{"formula": "LaTiNbO6", "sg": "No. 5", "xc": "hybrid DFT (HSE06)", "lattice parameter a [angstrom]": 11.21, "lattice parameter b [angstrom]": 8.841, "lattice parameter c [angstrom]": 5.248}
{"formula": "tetradymite-type Bi2Te2Se", "case": "Re_{Bi}, substituted fraction x = 1/14", "xc": "MACE-MPA-0 (machine-learned potential)", "remark": "doubtful: it includes the strain energy of another functional's geometry", "ΔE_sub [eV]": 1.93}